{"compound": "Si2SSe3", "space_group": "C2/m", "system": "C2/m order with 50% unlike pairs", "method": "LDA", "average electron effective mass [m0]": 0.89}